Simulation summary

At the optB88-vdW//rev-vdW-DF2 level, splitting of CH₃CH* into CH₃* + CH* on the mixed silicon/titanium-terminated Ti₅Si₃(0001) surface (remark: the same calculation in rev-vdW-DF2 missed its lab check; the program warned about an electronic state) shows an activation energy from the adsorbed reactant of 1.18 eV.

According to PBE0-D3(BJ)/SMD//B3LYP-D4 with 12 explicit outer waters, aqueous dissociation ([Cu(C₃H₄N₂)₂(H₂O)₄]^2+ = [Cu(C₃H₄N₂)₂(OH)(H₂O)₂]^+ + H₂O + H^+) (ligand, in any protonation state: pyrazole) (remark: the same calculation in ωB97M-V/SMD missed its lab check; the method's mean absolute error on like measurements is 2.2 log units) has an ionisation constant pKa at 25 °C of 4.7.

According to HISS + one-dimensional multiphonon theory with HSE06 coupling, Ga on Hf's site next to a vacancy of O in HfZrO4 in Pc (on the O site with 2 Hf + 1 Zr neighbours at a mean 2.11 Å, net spin 0 μB at charge -1 and 1 μB at charge -2) (remark: such values missed their lab check badly, and real capture can be far faster) has a direct nonradiative multiphonon electron capture cross section at room temperature, initial charge state -1 of 1.6e-16 cm².

According to r²SCAN (VASP), oxygen on an arsenic site at a coherent twin boundary (CTB) on (111) in cubic GaAs (gallium arsenide) in F4̄3m, no. 216 (rotation-type twin, total supercell charge +1) has a Q_Bader(O), site nearest the fault plane of -1.2 e, a minimum O–Ga separation for the site nearest the fault plane of 2.016 Å, an off-center displacement of O at the site closest to the fault plane of 0.53 Å, a Bader charge of O far from the fault of -1.2 e, a distance from O to its nearest Ga neighbor in the bulk-like region far from the fault of 2.021 Å and an O off-site displacement (far from the fault plane) of 0.49 Å.

According to harmonic transition-state theory on optB88-vdW//rev-vdW-DF2, the splitting of H₂* into 2 H* on RhAl(110) terminated by both Al and Rh, with N(CH₃)₂ precoverage of 3.0 per nm² (slab cell with a surface area of 1.01 nm²) (remark: the same calculation in rev-vdW-DF2 missed its lab check on clean surfaces' barriers) has a log10 of the site-normalized backward rate constant in s⁻¹ at unit coverages, 300 °C of 6.0 and a base-10 logarithm of the reaction probability per incident gas molecule at 300 °C, if not blocked by the layer of -0.3.

According to r²SCAN+rVV10, an unsupported w-ZnO(0001) film (P6_3mc, 6 cation layers) (NH₂⁻/H⁺ adsorbed on the positive/negative polar surface, 3 of each per 2×2 supercell of area 36 Å²) (remark: not checked against measurements; the relaxation didn't fully converge) has an effective coordination number (ECN) in cation layer 1, counting from the positively polarised face of 4.4, an effective coordination number (ECN) in cation layer 2, counting from the positively polarised face of 3.9, an effective coordination number (ECN) in cation layer 3, counting from the positively polarised face of 4.0, an effective coordination number (ECN) in cation layer 4, counting from the positively polarised face of 4.0, an effective coordination number (ECN) in cation layer 5, counting from the positively polarised face of 3.9 and an effective coordination number (ECN) in cation layer 6, counting from the positively polarised face of 3.8.

At the r²SCAN+rVV10//rev-vdW-DF2 level, the reaction HCHO* → HCO* + H* on Ir(100) (remark: not checked against measurements) shows a ΔE of reaction with adsorbates at infinite separation of -0.81 eV.

According to rev-vdW-DF2, an ordered monolayer of the phosphonic acid C7H9O3P (R-PO(OH)2 → RPO3H* + ½ H2, R = benzyl) on clean aluminum (111) surface (grafting density 4.15 molecules/nm², 2 per simulation cell) (remark: this kind of calculation missed its lab check; such tilts were far too large) has an avg. tail tilt vs. surface normal of 35 deg.

According to PBE0-D3(BJ) on r²SCAN+rVV10 geometries, the reaction W-O + NH3 → W-NH2 + H-O of one molecule with one W-O bond in glassy WO₃ (W–O bond length 1.69 Å (typical site), attacked W coordination 6 O, leaving O coordination 1 W) (remark: a learned potential made the glass; its cells are open ones, with large voids) has a theoretical zone-center band gap of the bare supercell before adding the molecule of 4.34 eV and a theoretical supercell band gap at Γ with the unreacted molecule nearby of 4.43 eV.

At the DD-PBE0 on HSE06 geometries level, a Ga_Si-Naᵢ pair in low quartz (silica) (charge +1, spin 1/2, about C1 symmetry, nucleus: O with 2 Si at 1.59 to 1.62 Å, 2.61 Å from the atom with the most spin) (remark: HSE06, which gave the structure, may spread the hole too far) shows an isotropic ¹⁷O HFCC of -1.36 MHz, a ¹⁷O anisotropic HFCC A_aniso (A∥ = A_iso + 2A_aniso) of -3.81 MHz, a ¹⁷O quadrupole coupling constant of -5.38 MHz and an integrated spin magnetization in the atom's Voronoi volume of 0.017 electrons.

At the PBEsol on r²SCAN+rVV10 geometries level, a polar o-phase (Pca21) ZrO₂ (101) film with 12 layers of metal ions and vacuum on both sides (polar axis along c, clean surfaces, labeled by the as-cut polarization) (remark: not checked against measurements; the film left that phase as it relaxed, and what it became depends on the search) shows a surface excess energy per unit area relative to the parent crystal, averaged over both sides of 1.546 J/m2, a ΔE vs. bulk monoclinic (P21/c) of 350.5 meV per cation and a vacuum level difference between the polar faces (positive minus negative) of -0.01 eV.

At the optB88-vdW//rev-vdW-DF2 level, the loss of one H atom from adsorbed CH₃OH to the Ru(0001) surface, leaving CH₂OH* and H*, at a chlorine precoverage of 5.9 atoms per nm² (slab cell with a surface area of 1.02 nm²) (remark: the same calculation in rev-vdW-DF2 missed its lab check on clean surfaces' barriers; any barrier to entering the layer is left out) shows a transition-state energy referenced to the vapour-phase reactant of -0.01 eV.

At the r²SCAN ΔSCF on r²SCAN+rVV10 geometries level, a C atom (in CO; bonded to O, and to 3 Cu of the surface) of the adsorbed product of the step Ni(CO)4 → Ni(CO)3* + CO* on bare Cu(111) (coverage 1.14 per nm²) (remark: its lab check passed, but had no case like this; the product may have lower forms) shows a C 1s core-level binding energy relative to EF (calibrated against one experimental peak) of 285.62 eV.

At the optB88-vdW//rev-vdW-DF2 level, the surface reaction CHCHCHCHC* → CCHCHCHC* + H* over θ-CuAl₂(101) (Al/Cu termination) (remark: not checked against measurements) shows a ΔE of reaction with adsorbates at infinite separation of 0.40 eV.

At the HSE06 level, Al on Si's site next to B on C's site in 4H-SiC in P63mc (in its lowest form at each charge) (remark: a charge isn't stable at this strain; not checked against measurements) shows a ΔE_form (+2% biaxial strain, (001) plane, q = +4, EF at VBM) of 281 meV.

According to r2SCAN, Ga-site Be at a full basal ⟨a⟩ screw dislocation in hexagonal GaN (gallium nitride) in P6₃mc, no. 186 (Burgers vector 1/3⟨11-20⟩, line along ⟨11-20⟩, core structure: shuffle set, in the middle of a six-membered ring, one defect per 12.7 Å of line) (remark: this method missed its lab check in Si) has a dislocation binding energy for a Fermi level 0.16 eV above the valence band maximum, positive if attractive of 1.16 eV and a dislocation binding energy for a Fermi level 2.15 eV above the valence band maximum, positive if attractive of 0.71 eV.